Calculated properties

r2SCAN+rVV10//rev-vdW-DF2 predicts that Hacac* on Rh(100) (Hacac: acetylacetone (enol)) (remark: the same calculation in rev-vdW-DF2 missed its lab check) has an adsorption energy ΔE$_{ads}$ (exothermic negative) of -2.62 eV and a formation energy relative to CH$_4$(g), H$_2$O(g) and H$_2$(g) of 3.40 eV. optB88-vdW//rev-vdW-DF2 gives an additional adsorbed I atom on IrSi(011) (setting b < a < c) with Si termination and a precoverage of 8.3 I per nm² (simulation cell of 1.57 nm² in the surface plane) (remark: the same calculation in rev-vdW-DF2 missed its lab check on clean surfaces; the layer rearranges into a higher form than its reference, and a lower one may exist) an adsorption energy ΔE$_{ads}$ (exothermic negative) of -1.12 eV and a change in adsorbate binding energy from the clean surface (positive = weakened, negative = strengthened) of 1.44 eV. r2SCAN+rVV10 gives BCl$_3$ adsorbate on Si(111) with a complete Si–F termination layer (0.87 intact molecules per nm²) (remark: not checked against measurements; an idealized termination; at best metastable, as a reacted form is lower in r2SCAN+rVV10) an adsorbate binding energy E$_b$ (more negative = stronger binding) of -0.24 eV. r2SCAN+rVV10//rev-vdW-DF2 predicts that AlCpI2 adsorbed on Al-terminated NiAl(100) (remark: the same calculation in rev-vdW-DF2 missed its lab check; an adsorbate's ring lies on the surface, and has nearly left its metal) has an adsorption energy ΔE$_{ads}$ (exothermic negative) of -3.48 eV and a reaction energy to form it from solid aluminum and gaseous CH$_4$, HI and H$_2$ of 0.96 eV. HSE06-D3//r2SCAN+rVV10 predicts that SiMe3(NMe2) adsorbed on Ge(111), with one H on each top Ge atom (0.80 intact molecules per nm²) (remark: not checked against measurements) has an adsorbate binding energy E$_b$ (more negative = stronger binding) of -0.54 eV. rev-vdW-DF2 gives Zr(NEtMe)4 adsorbed on bare Pd(111) (0.61 intact molecules per nm²) (remark: the same calculation in r2SCAN+rVV10 missed its lab check) an adsorbate binding energy E$_b$ (more negative = stronger binding) of -3.12 eV. rev-vdW-DF2 predicts that Si-terminated Mo$_3$Si(110) with 6.7 I per nm² preadsorbed plus a further adsorbed I atom (simulation cell of 1.35 nm² in the surface plane) (remark: this method missed its lab check on clean surfaces) has an adsorption energy ΔE$_{ads}$ (exothermic negative) of -1.56 eV and a change in adsorbate binding energy from the clean surface (positive = weakened, negative = strengthened) of 1.00 eV. RPBE//rev-vdW-DF2 gives TiCpCl3 adsorbed on Al-terminated γ-TiAl(110) precovered with 6.6 H per nm² (simulation cell of 1.37 nm² in the surface plane) (remark: the same calculation in rev-vdW-DF2 missed its lab check on clean surfaces; the layer rearranges into a lower form than its reference) an adsorption energy ΔE$_{ads}$ (exothermic negative) of -0.66 eV. RPBE//rev-vdW-DF2 predicts that CO2 adsorbed on Si-terminated HfSi(210) (axes b < c < a) (remark: the same calculation in rev-vdW-DF2 missed its lab check) has an adsorption energy ΔE$_{ads}$ (exothermic negative) of -0.58 eV and a formation energy relative to H$_2$O(g), CH$_4$(g) and H$_2$(g) of 1.44 eV. ωB97M-V//r2SCAN+rVV10 predicts that SiMe3(NHSiMe3) adsorbed on a free monolayer of WSe2 (0.66 intact molecules per nm²) (remark: not checked against measurements) has an adsorbate binding energy E$_b$ (more negative = stronger binding) of -0.66 eV. r2SCAN+rVV10 gives InMe3 adsorbed on β-Si3N4(0001) with 6.0 Si-H and 6.0 NH per nm² (0.67 intact molecules per nm²) (remark: not checked against measurements) an adsorbate binding energy E$_b$ (more negative = stronger binding) of -0.85 eV. RPBE//rev-vdW-DF2 predicts that O$_3$ on Ru(0001) with 2.9 preadsorbed CH$_2$CHCH$_2$ per nm² (simulation cell of 1.02 nm² in the surface plane) (remark: the same calculation in rev-vdW-DF2 missed its lab check on clean surfaces; a stray imaginary mode, so a lower structure may lie near; an adsorbed state may be short-lived; it may split as it lands) has an adsorption energy ΔE$_{ads}$ (exothermic negative) of -2.43 eV.